Computed values

2×1-reconstructed Si(100) surface with each dimer atom capped by a single hydrogen atom, reaction Si-H* + SiMe3(NHSiMe3) → Si-NHSiMe3* + SiHMe3 (ligand's swap with surface hydrogen), 1.18 nm² cell by r²SCAN+rVV10 (remark: not checked against measurements) -> E<sub>a</sub> (from the adsorbed state) 1.97 eV, relative energy of the TS (separated reactants = 0) 1.47 eV, back-reaction barrier from the surface-bound products 1.87 eV, overall barrier E<sub>b</sub> (biggest climb from any state to a downstream state, up to and including desorption) 1.97 eV
(101) face of α-cristobalite (SiO<sub>2</sub>) bearing 4.9 single silanols (≡Si–OH) per square nanometre, reaction Ga-O-H* + GaMe3 → Ga-O-GaMe2* + CH4 (next cycle's ligand exchange; following O-H* + GaMe3 → O-GaMe2* + CH4 and then O-GaMe2* + H2O → O-GaMe(OH)* + CH4 and then O-GaMe(OH)* + H2O → O-Ga(OH)2* + CH4; the grafted Ga is bonded to one O and one OH of the surface), 1.63 nm² cell by rev-vdW-DF2//r²SCAN+rVV10 (remark: r2SCAN+rVV10 missed its lab check on barriers; a higher saddle may lie on the way; a lower path may exist; the starting surface has a lower form) -> E<sub>a</sub> (from the adsorbed state) 0.93 eV, relative energy of the TS (separated reactants = 0) 0.12 eV, back-reaction barrier from the surface-bound products 1.47 eV
F-terminated Ge(110) (one F per surface Ge atom), etch step (*Ge)GeF3 + HF(g) → *GeH + GeF4(g) (HF breaking the last Ge-Ge back bond; once the site has reacted with 2 F2), 1.36 nm² cell by HSE06-D3(BJ)//r²SCAN+rVV10 (remark: r2SCAN+rVV10 missed its lab check on barriers) -> energy barrier from the adsorbed reactants to the transition state 2.23 eV, relative TS energy (separated reactants = 0) 2.03 eV
H-covered InN(000-1), reaction GaCl(g) + H* → GaHCl* (insertion in a surface bond) at a surface N atom, H on three top atoms in four, 1.30 nm² cell by r²SCAN+rVV10 (remark: not checked against measurements) -> activation barrier from the adsorbed state 1.88 eV, saddle-point energy relative to the separated reactants 0.07 eV, ΔE‡_rev 1.02 eV
unpassivated hexagonal La<sub>2</sub>O<sub>3</sub>(0001), etch step *OH + *OH → *O + H2O(g) (H2O forming from OH and a neighbouring OH; once the site has reacted with 2 HBr), 1.20 nm² cell by r²SCAN+rVV10 (remark: not checked against measurements; the initial surface may have a lower form) -> ΔE‡ 1.12 eV
amorphous Al2O3 with 7.2 F per nm², etch step *AlF + *O + HF(g) + H2O(g) → *AlF-F + *O-H + H2O(g) (HF splitting its H-F bond over AlF and O, with H2O as the proton's relay), at a site with one Al that starts bonded to F at 1.78, O at 1.80, O at 1.88, O at 1.88 and O at 1.88 Å, 1.11 nm² cell by RPBE//r²SCAN+rVV10 (remark: not checked against measurements; a barrierless path may exist; a higher saddle may lie on the way; a lower path may exist; a surface atom is also pulled from its site; one patch of a glass that a learned potential made; one site of one small amorphous model; the saddle covers only a later part of the step; the surface is metastable, as it has a lower form) -> reaction barrier relative to the initial structure of the pathway 0.06 eV, relative TS energy (separated reactants = 0) -1.75 eV, max(E<sub>later</sub> − E<sub>earlier</sub>) over all pairs of states on the reaction pathway, desorption included 0.54 eV
β-Si<sub>3</sub>N<sub>4</sub>(10-10) slab capped with 4.5 NH<sub>2</sub>/nm² and 4.5 NH/nm², etch step (*N)2SiF2 + HCl(g) → (*N)SiClF2 + *NH (HCl breaking the Si-N back bond; once the site has reacted with 1 HF), 1.32 nm² cell by HSE06-D3(BJ)//r²SCAN+rVV10 (remark: r2SCAN+rVV10 missed its lab check on barriers; a higher saddle may lie on the way; a proton is already shared or passed in the adsorbed state; the saddle covers only a later part of the step) -> energy barrier from the adsorbed reactants to the transition state 2.45 eV
C(111):H diamond surface, one H per top C atom, etch step (*C)3CH + OH(g) → (*C)3C• + H2O(g) (OH• taking H), 0.88 nm² cell by r²SCAN+rVV10 (remark: this method missed its lab check on barriers; no saddle was found; semilocal DFT tends to lower or remove radicals' barriers) -> E<sub>TS</sub> − E<sub>IS</sub> 0.00 eV, largest cumulative energy rise from any state to a later one on the reaction and desorption pathway 0.34 eV
clean r-TiO<sub>2</sub>(110), reaction InMe3 → InMe2* + Me* (dissociative adsorption), 1.15 nm² cell by r²SCAN+rVV10 (remark: this method missed its lab check on barriers; sensitive to the slab's thickness) -> activation barrier from the adsorbed state 0.11 eV, saddle-point energy relative to the separated reactants -0.93 eV, ΔE‡_rev 0.37 eV, max(E<sub>j</sub> − E<sub>i</sub>) over all states i and later states j of the reaction path 0.11 eV
otherwise clean c(4×4)α-reconstructed GaAs(001), reaction PH3(g) + Cl* → PH2* + HCl(g) (exchange with a surface group; the molecule's H atom bonds to the surface group's Cl atom, and the rest of the molecule stays on the surface) at a surface Ga atom, a neighbouring As bears H, the dimer is the middle one of its block, 1.28 nm² cell by rev-vdW-DF2//r²SCAN+rVV10 (remark: not checked against measurements; the barrier may be largely the molecule's release from another site) -> activation barrier from the adsorbed state 1.51 eV, saddle-point energy relative to the separated reactants 0.81 eV, reverse barrier height with respect to the products in their adsorbed state 0.09 eV
Si<sub>0.5</sub>Ge<sub>0.5</sub>(100)(2×1) with one F per dimer atom, etch step F(g) → F (on its neighbour Si), with the surface's Si-Si parted (the first reaction of F• near the Ge-Si back bond of (*Ge)(*Si)(*SiF)GeF), near the site: one Si atom starts bonded to Si at 2.34, Si at 2.37, Si at 2.37, Ge at 2.40 Å, 1.22 nm² cell by rev-vdW-DF2//r²SCAN+rVV10 (remark: r2SCAN+rVV10 missed its lab check on barriers; a barrierless path may exist; a lower path may exist; another bond may react more easily; one random arrangement of the alloy; semilocal DFT tends to lower or remove radicals' barriers; the etchant has already bound at the start; the saddle may be that of another motion) -> E<sub>TS</sub> − E<sub>IS</sub> 0.45 eV, transition-state energy vs. reactants at infinite separation -3.17 eV
Si<sub>2</sub>N<sub>2</sub>O (amorphous, surface groups per nm²: 1.7 NH<sub>2</sub>, 3.4 OH, 3.4 NH), etch step (*NH)2(*O)Si(OH) + H2O(g) + H2O(g) → (*NH)2Si(OH)2 + *OH + H2O(g) (H2O breaking the Si-O back bond, with a second H2O as the proton's relay), at the Si that starts bonded to O at 1.62, O at 1.66, N at 1.70 and N at 1.73 Å, whose 1.66 Å bond breaks, 1.18 nm² cell by r²SCAN+rVV10 (remark: this method missed its lab check on barriers; its edge-sharing tetrahedra may be unusually reactive; one patch of a glass that a learned potential made; one site of one small amorphous model; the surface is metastable, as it has a lower form) -> energy barrier from the adsorbed reactants to the transition state 2.27 eV, relative TS energy (separated reactants = 0) 0.79 eV, energy barrier for the back reaction from the adsorbed product complex 1.90 eV